DFT results

Task: estimate the GGA-PBEsol result for the band of the symmetric Al-C stretch of CH3 bonded to Al (mixed with the rock of CH3 bonded to Al; one mode per cell) at the reacting site after the step Si-H* + AlMe3 → Si-AlMe2* + CH4 on Si(100)-(2×1), with one H on each dimer atom (1.2 nm² cell) (remark: not checked against measurements; the product may have lower forms).
Answer: out-of-plane IR intensity per cell 9.8 km/mol

Task: estimate the GGA-PBEsol result for the band of the bend of OH bonded to Si (mixed with the motion of the slab's own bonds; Si-O stretch of OH bonded to Si; the 2nd highest in wavenumber of 3 such; one mode per cell) at the reacting site after the step O-H* + SiMe3Cl → O-SiMe3* + HCl on amorphous SiO2 surface model (OH coverage = 4.1 nm⁻²) (A_cell = 1.5 nm²) (remark: not checked against measurements; one small patch, and a learned potential made the glass; the product may have lower forms; rough, from few k-points).
Answer: in-plane infrared intensity I_x + I_y per cell 5.3 km/mol